First-principles data

Formula & Space group & System & observed & Functional & Remark & Result \\
\hline
ordered AlSe₀.₅S₀.₅ & R3m & - & - & PBE0@PBE & - & calculated smallest direct gap 3.897 eV \\
CaTiO3 & R3m & - & - & WC & - & conduction-band effective mass 1.09 m_e \\
Fe₂Co₂PdNi₃ intermetallic & Pmm2 & ε_biax = +1% in the (001) plane & - & EAM (force field) & - & energy relative to the unstrained structure 0.876 meV per atom; avg. in-plane stress (+ = tension) 1.110 GPa \\
CoNiSi4 & R-3m & - & - & optB88-vdW & - & DOS(EF) 0.199 states/eV per atom \\
IrCoNiAl3 & P3m1 & - & - & MACE-MPA-0 (machine-learned potential) & without LO-TO splitting & highest Γ-point phonon frequency 338 cm⁻¹ \\
mercury indium gallium telluride (HgInGaTe₄) & I-4 & - & - & DFT (PBE) & doubtful & static dielectric constant 15.9 \\
ordered WTiSe₀.₅S₀.₅Te₃ & Pm & - & - & rev-vdW-DF2 & - & a 6.111 Å; cell length b 3.518 Å; unit cell dimension c 13.87 Å; calculated density 7.464 g/cm3; mean nearest-neighbour distance 2.615 Å; lattice parameter β (conventional cell) 91.82 degrees \\
cesium manganese sulfide (Cs₂MnS₂) & Ibam & - & - & DFT (PBEsol) & - & maximum local spin moment 4.155 Bohr magnetons \\
MnGeCl₆ & R3 & - & - & r2SCAN meta-GGA & doubtful: it includes the strain energy of another functional's geometry & ΔHf -1.17 eV atom⁻¹ \\
tetragonal K₂SnBr₆ & - & uniaxial [100] strain of +2% & unstrained K2SnBr6 (phase not stated): density = 3.78 g/cm³ & DFT (PBE) & - & unit cell dimension c 11.12 Å; calculated density 3.482 g/cm3; mean nearest-neighbour distance 2.841 Å; shortest K nearest-neighbour distance 3.498 Å; largest K–ligand distance in the first coordination shell 3.852 Å; mean transverse normal strain -0.526 % \\
ordered ZnGa₀.₅In₁.₅O₄ & Cm & - & - & DFT (PBEsol) & doubtful: it includes the strain energy of another functional's geometry & ΔHf -1.64 eV atom⁻¹ \\
ordered Sn₀.₅Ge₀.₂₅Si₀.₂₅O₂ & Imm2 & ε_biax = -1.2% in the (001) plane & - & DFT (PBE) & - & conduction-band effective mass 0.22 m_e \\